Compound; System; Functional; Remark; ¹⁷O isotropic hyperfine coupling constant [MHz]; ¹⁷O hyperfine coupling Axx (smallest-magnitude principal value) [MHz]; Intermediate-magnitude principal value of the ¹⁷O hyperfine tensor [MHz]; Largest-magnitude principal value of the ¹⁷O hyperfine tensor [MHz]
low-density amorphous InGaZnO₄ (5.24 g/cm³); "O atom (neighbours Ga at 1.82 Å (which has 4 O), In at 2.10 Å (4 O), In at 2.12 Å (5 O); 3.36 Å from the defect) at an O vacancy holding one H (charge 0; as H on metal; the missing O was bonded to 1 In and 2 Zn; nearest metals Zn at 1.8 Å, In at 1.9 Å, Zn at 2.1 Å, Zn at 2.5 Å and Zn at 3.2 Å)"; LAK on r2SCAN geometries; "not checked against measurements; a learned potential made the glass; this form is never the stable one in HSE06"; -57.2; -46.8; -47.0; -77.7